DFT results

* scandium trialuminide (Al₃Sc) (space group Pm-3m), V_Al–S complex, S next to 8 Al and 4 Sc: r²SCAN+rVV10 on rescaled r²SCAN geometries (remark: not checked against measurements) ZPE-uncorrected E_bind(S_i–vacancy) with attraction taken as positive 3.04 eV, vacancy trap binding energy for the sulfur interstitial (attraction positive, r2SCAN ZPVE included) 3.05 eV
* copper (Cu) (space group Fm-3m), one sulfur atom captured by a single vacancy, S next to 12 Cu: PBEsol on rescaled r²SCAN geometries (remark: not checked against measurements) ZPE-uncorrected E_bind(S_i–vacancy) with attraction taken as positive 3.35 eV, vacancy trap binding energy for the sulfur interstitial (attraction positive, r2SCAN ZPVE included) 3.39 eV
* titanium disilicide (TiSi₂) (space group Fddd), V_Ti–S complex, S next to 4 Ti and 6 Si, one Si atom moved from its own site to a site of Ti: r2SCAN meta-GGA (remark: not checked against measurements) ZPE-uncorrected E_bind(S_i–vacancy) with attraction taken as positive 2.21 eV, interstitial S–vacancy binding energy including zero-point energy (positive = attractive) 2.21 eV
* nickel monosilicide (NiSi) (space group Pnma), V_Ni–S complex, S next to 4 Si and 1 Ni: r2SCAN meta-GGA (remark: not checked against measurements) ZPE-uncorrected E_bind(S_i–vacancy) with attraction taken as positive 2.08 eV, interstitial S–vacancy binding energy including zero-point energy (positive = attractive) 2.08 eV
* ruthenium monosilicide (RuSi) (space group Pm-3m), V_Si–S complex, S next to 8 Ru and 5 Si: r²SCAN+rVV10 on rescaled r²SCAN geometries (remark: not checked against measurements; the small cell strains the interstitial, raising its energy) ZPE-uncorrected E_bind(S_i–vacancy) with attraction taken as positive 4.54 eV, vacancy trap binding energy for the sulfur interstitial (attraction positive, r2SCAN ZPVE included) 4.57 eV
* copper dialuminide (CuAl₂) (space group I4/mcm), V_Al–S complex, S next to 4 Al and 2 Cu: RPBE on rescaled r²SCAN geometries (remark: not checked against measurements) ZPE-uncorrected E_bind(S_i–vacancy) with attraction taken as positive 1.20 eV, vacancy trap binding energy for the sulfur interstitial (attraction positive, r2SCAN ZPVE included) 1.21 eV
* IrAl (space group Pm-3m), S trapped at a vacancy of Al, S next to 6 Ir and 2 Al: PBEsol on rescaled r²SCAN geometries (remark: not checked against measurements; the real crystal is probably full of vacancies, unlike this ideal one; the small cell strains the interstitial, raising its energy) ZPE-uncorrected E_bind(S_i–vacancy) with attraction taken as positive 3.57 eV, vacancy trap binding energy for the sulfur interstitial (attraction positive, r2SCAN ZPVE included) 3.60 eV
* tungsten (W) (space group Im-3m), one sulfur atom captured by a single vacancy, S next to 9 W: r2SCAN meta-GGA (remark: not checked against measurements) ZPE-uncorrected E_bind(S_i–vacancy) with attraction taken as positive 7.00 eV, interstitial S–vacancy binding energy including zero-point energy (positive = attractive) 7.05 eV